Computed values

We ran r²SCAN on a neutral In vacancy defect (Vac_In) in Ca₄In₂O in I4₁/amd (In-rich) and found that its unrelaxed defect formation energy is 2.60 eV.
We ran r²SCAN on the (103) surface of YFe2Ge2 in I4/mmm (ending in Fe over Ge) and found that its site-projected magnetic moment of the outermost Fe atoms is 2.73 Bohr magnetons.
We ran r2SCAN with HSE06 band edges on a Ni dopant on a Cu site (Ni_Cu) in Cu₂CdGeTe₂S₂ in C2 and found that its E_ZPL (hole capture, initial charge 0) is 0.55 eV, its Franck–Condon shift for hole capture at charge 0 is 0.12 eV, its mean phonon energy Eph for capture of a hole by the 0 charge state is 19 meV, its lower limit on the Huang–Rhys factor for hole capture by a center of charge 0 is 6.2, its classical energy barrier for hole capture by multiphonon emission at charge 0 is 0.41 eV and its PL peak position for radiative hole capture by the 0 charge state is 0.43 eV.
When the (301) surface of Ti5N2 in C2/c (ending in Ti over Ti3N2) is calculated with r²SCAN, the work function Φ is 3.10 eV.
When a C–Au defect pair (C_Si–Au_Si) in diamond cubic Si is calculated with HSE06, the (+/0) thermodynamic transition level above the valence band edge is 0.25 eV, the (+/0) thermodynamic transition level below the conduction band edge is 0.89 eV, the (0/-) thermodynamic transition level above the valence band edge is 0.61 eV and the (0/-) thermodynamic transition level below the conduction band edge is 0.54 eV.
When a neutral Mg vacancy defect (Vac_Mg) in Mg₅CdO₆ in C2/m (Wyckoff site 4h, x = 0, y = 0.17, z = 0.5, magnesium-rich growth) is calculated with r²SCAN, the unrelaxed defect formation energy is 9.84 eV.
We ran r²SCAN on the NASICON-type CdZr₄(PO₄)₆ (101̄1) surface (outermost layer O, subsurface O, P, O, O and Zr) and found that its ESS − EV (filled surface states) is 1.37 eV and its isotropic part of the surface stress tensor (positive for tension) is 0.7 N/m.
When the Ti₃Si (110) surface in P4₂/n (outermost layer 2 Ti, subsurface Si) is calculated with r²SCAN, the work function Φ is 3.67 eV.
When interstitial H in MgZnSeS in R3m (in the growth that favours it most) is calculated with r2SCAN with HSE06 band edges, the energy of formation for net charge +1 with the electron chemical potential at the VBM is 0.50 eV and the energy of formation for net charge -1 with the electron chemical potential at the VBM is 3.80 eV.
We ran r2SCAN+rVV10 on a neutral Sb vacancy defect (Vac_Sb) in ordered GaSb₀.₅As₀.₅ in I4̄2d (Sb-rich) and found that its formation enthalpy is 3.46 eV.
When holmium substituting for copper in KCu₂NbSe₄ in Ama2, No. 40 (Wyckoff site 4b, x = 0.25, y = 0.39, z = 0.25) is calculated with r2SCAN+rVV10 with HSE06 band edges (remark: 4f levels left out), the (2+/+) thermodynamic transition level above the valence band edge is 0.96 eV, the (2+/+) thermodynamic transition level below the conduction band edge is 1.25 eV, the (+/0) thermodynamic transition level above the valence band edge is 1.50 eV, the (+/0) thermodynamic transition level below the conduction band edge is 0.72 eV, the (0/-) thermodynamic transition level above the valence band edge is 1.95 eV and the (0/-) thermodynamic transition level below the conduction band edge is 0.26 eV.
When a Mg vacancy defect (Vac_Mg) in Mg₃TeO₆ in R3 (site at 0 0 0.49, multiplicity 3, Wyckoff letter a) is calculated with r2SCAN with HSE06 band edges, the (-/2-) thermodynamic transition level above the valence band edge is 2.50 eV and the (-/2-) thermodynamic transition level below the conduction band edge is 2.54 eV.
We ran r²SCAN on the LuCuAs₂ (001) surface in P4/nmm (outermost layer a half-occupied layer of As, subsurface Lu) and found that its isotropic part of the surface stress tensor (positive for tension) is 0.1 N/m.
We ran r2SCAN+rVV10 on TiTe₃ in Cmcm and found that its Te–Te nearest-neighbor distance is 2.79 Å and its minimum Ti–Te interatomic distance is 2.83 Å.
We ran r2SCAN+rVV10 on the (20-1) surface of Zr5Te8 in C2/m (ending in half a plane of Zr over 4 Te) and found that its γ_surf is 0.60 J/m².
We ran r2SCAN+rVV10 on ordered CaBr₁.₅Cl₀.₅ in P3̄m1 and found that its atomic volume is 31.2 Å^3/atom.